r²SCAN predicts that S substituting for Si at the (114)[1-10] symmetric tilt grain boundary in C11b MoSi2 (substituting on the most compressed Si site, one solute atom per 0.81 nm²) (remark: not checked against measurements) has a segregation energy from substitutional solution in the MoSi2 bulk (negative when the solute is bound) of -0.29 eV.